Calculated properties

| Compound | System | Method | Remark | ⁶⁷Zn quadrupolar coupling constant C_Q [MHz] |
|---|---|---|---|---|
| amorphous InGaZnO4 (cooled at 270 K/ps) | Zn atom (bonded to 4 O; 3.15 Å from the defect) (the lower in coupling of 2 such) at interstitial H (charge +1; as a hydroxyl; nearest metals Ga at 2.4 Å, Zn at 2.4 Å, Zn at 2.6 Å, Zn at 2.9 Å and Zn at 3.2 Å) | LAK on r2SCAN geometries | such values missed their lab check; a learned potential made the glass | 14.6 |